Simulation summary

At the r²SCAN+D3(BJ) level, TeAsBr (P2_1/m) shows a bulk modulus of 23 GPa.